Calculated properties

[r²SCAN on HSE06 geometries] zinc-blende Si₀.₅Ge₀.₅, Co at the Si position, ordered alloy, paramagnetic S = 1/2 centre, net charge 0, ~C3v (remark: may be spin-contaminated): net spin on all the Co atoms = 1.61 electrons, net spin on all the Ge atoms = -0.43 electrons, net spin on all the Si atoms = -0.19 electrons